DFT results

the gas-phase proton-transfer reaction SiCl(CH3)3 + HCOOH → Si(CH3)3(OCHO) + HCl was studied in ωB97X-D3(BJ), where its activation entropy at 298 K and 1 bar (from separated reactants, singlet path) equals -175.1 J/(mol K) and its zero-point contribution to the activation enthalpy (from separated reactants, singlet path) equals 4.1 kJ/mol.
a 3-layer stack of BN in Ab Bc Ab stacking (sites lettered from the bottom, anions in capitals) was studied in rev-vdW-DF2 (remark: not checked against measurements), where its mean electrostatic potential at layer 2's atoms minus layer 1's (from the bottom) equals 154.9 mV and its mean electrostatic potential at layer 3's atoms minus layer 2's (from the bottom) equals -154.9 mV.
The reaction Si-N + H2 → Si-H + H-N of one molecule with one Si-N bond in amorphous SiBCN with 8% H (modelled as Si28B24N54C8H10) (mean over 3 typical bonds) was studied in PBE0-D3(BJ) on r²SCAN+rVV10 geometries (remark: barely checked against measurements; the glass is a bond-switching model; this glass's gap and easiest reactions may be those of defects; probably about 0.2 eV too low, to judge by coupled cluster on molecules; many such bonds gave no path; at some sites the attacked bond doesn't fully break), where its transition-state energy (relative to the free gas and the empty glass) equals 2.47 eV and its activation barrier (from the molecule's lowest state beside the bond) equals 2.36 eV.
the decomposition of surface-bound CHCHCCHCHC to surface-bound CCHCHCCHC and hydrogen adatom on Ni(111) was studied in harmonic transition-state theory on RPBE//rev-vdW-DF2, where its log10 of the forward rate constant in s⁻¹ (200 °C) equals 8.8, its log10 of the forward rate constant in s⁻¹ (300 °C) equals 9.7, its log10 of the forward rate constant in s⁻¹ (400 °C) equals 10.3 and its log10 of the backward rate constant in s⁻¹ (300 °C, per site at unit coverages) equals 8.0.